DFT results

Task: estimate the PBEsol on r²SCAN+rVV10 geometries result for a free-standing ZrO2 slab (parent phase: monoclinic P21/c, orientation: (-101), cation layers: 8) (at -1.5% biaxial strain, bare) (remark: not checked against measurements).
Answer: surface formation energy (mean of both faces, relative to the equally strained crystal) 1.4 J/m2, total energy minus that of the strain-free bulk P21/c structure 376.8 meV per cation, E_bulk(parent crystal, same strain) − E_bulk(monoclinic P21/c, unstrained) 6.5 meV per cation and magnitude of the vacuum-level step across the film 0.00 eV